First-principles data

formula	case	method	remark	⁶⁷Zn quadrupolar coupling constant C_Q [MHz]	asymmetry parameter η of the electric field gradient tensor
a-InGaZnO₄ at a low density of 5.53 g/cm³	Zn atom (bonded to 4 O; 3.78 Å from the defect) at interstitial H (charge -1; as H on metal; nearest metals Zn at 1.7 Å, Zn at 1.7 Å, Ga at 3.3 Å, Zn at 3.5 Å and In at 3.7 Å)	DFT (r2SCAN)	such values missed their lab check; a learned potential made the glass; usually not the lowest form at this charge	28.9	0.64
amorphous In-Ga-Zn-O (In:Ga:Zn = 1:1:4)	Zn atom (bonded to 6 O; to 4 O without the defect; 2.66 Å from the defect) at interstitial H (charge -1; as a hydroxyl; nearest metals Zn at 2.2 Å, Zn at 2.7 Å, In at 2.7 Å, Zn at 2.7 Å and Zn at 2.8 Å)	DFT (r2SCAN)	such values missed their lab check; a learned potential made the glass; it may ionize in a larger cell; metals trap two of the electrons, and in HSE06 such forms are almost never as stable as charge +1; the sign means little, as η is near 1	23.6	0.94